* ordered Ga<sub>0.5</sub>Al<sub>0.5</sub>Sb (#115), substitutional Cu impurity at the Ga site (Cu<sub>Ga</sub>), an ordered alloy: r2SCAN+rVV10 distance from the Cu atom to its nearest neighbour, Sb (charge -1) 2.52 Å, displacement of the Cu atom from the lattice site (charge -1) 0.01 Å